First-principles data

According to vdW-DF-C09, PdS₂ (palladium disulfide) (#61) ((001) in-plane biaxial strain of -0.8%) (remark: doubtful: it relaxed to a cell whose proportions differ from the given one's by over 8%) has an average DOS within approximately ±0.4 eV of the Fermi level of 0.291 states/eV per atom, a strain energy per atom of 0.655 meV atom⁻¹ and a mean in-plane stress σ∥ (positive = tensile) of -0.723 GPa.
According to PBEsol, NbVO₄ (#65) (spins antiparallel between neighbouring (010) planes) has an average DOS within approximately ±0.4 eV of the Fermi level of 0.598 states/eV per atom, a maximum local spin moment of 1.161 Bohr magnetons and an energy difference E − EFM (reference initialized as FM) of 43.42 meV per V atom.
According to r2SCAN, NiFeO₂ (#166) has an average DOS within approximately ±0.4 eV of the Fermi level of 0.598 states/eV per atom, a spin polarization near EF of -99.97 % and a maximum local spin moment of 3.707 Bohr magnetons.
At the PBE level, HfTiGe2 (Pmmn) shows an average DOS within approximately ±0.4 eV of the Fermi level of 0.504 states/eV per atom.
At the revTPSS level, Bi₄Pt₃La₃ (#220) shows an average DOS within approximately ±0.4 eV of the Fermi level of 0.787 states/eV per atom.
At the PBEsol level, oP10-iron tetraboride shows an average DOS within approximately ±0.4 eV of the Fermi level of 0.357 states/eV per atom.
According to PBEsol, ZnCd₃Pb₂Se₆ (#123) (pressure: 1.5 GPa) has an average DOS within approximately ±0.4 eV of the Fermi level of 0.189 states/eV per atom.
According to r2SCAN, SnW₃Se₆Te₂ (#187) has an average DOS within approximately ±0.4 eV of the Fermi level of 0.236 states/eV per atom.
According to PBEsol, Al₄CuRu (#11) (uniaxially strained by +3% along [001]) has an average DOS within approximately ±0.4 eV of the Fermi level of 0.411 states/eV per atom and a strain energy per atom of 6.529 meV atom⁻¹.
At the LDA level, Nb₂Ta₂Zr₃N₇ (#160) shows an average DOS within approximately ±0.4 eV of the Fermi level of 0.392 states/eV per atom.
At the PBE level, Pb₄Hg₃InNa₈ (#187) (+3% biaxial (0001) strain at constant perpendicular cell length) shows an average DOS within approximately ±0.4 eV of the Fermi level of 0.338 states/eV per atom, a strain energy per atom of 10.03 meV atom⁻¹ and a mean in-plane stress σ∥ (positive = tensile) of 1.571 GPa.
According to PBEsol, MoGeSi (#11) (uniaxial ε_[100] = +3%, ε⊥ = 0) has an average DOS within approximately ±0.4 eV of the Fermi level of 0.154 states/eV per atom.
According to r2SCAN, Al₁₂Mo₂NbTa (#47) (+3% biaxial (001) strain at constant perpendicular cell length) has an average DOS within approximately ±0.4 eV of the Fermi level of 0.380 states/eV per atom, a strain energy per atom of 28.81 meV atom⁻¹ and a mean in-plane stress σ∥ (positive = tensile) of 9.421 GPa.
According to r2SCAN, NiAs-type chromium monotelluride (#194) (spin polarization neglected) has an average DOS within approximately ±0.4 eV of the Fermi level of 0.997 states/eV per atom and an energy relative to the FM-initialized state of 1439 meV per Cr atom.
At the LAK level, Zr₂HfCN₂ (#5) shows an average DOS within approximately ±0.4 eV of the Fermi level of 0.255 states/eV per atom.
At the optB86b-vdW level, Ru₃WO₈ (#10) (+4.5% biaxial (001) strain at constant perpendicular cell length) (remark: doubtful: the average over energy may be far from the value at the Fermi level itself, and can even change the other way) shows an average DOS within approximately ±0.4 eV of the Fermi level of 0.718 states/eV per atom.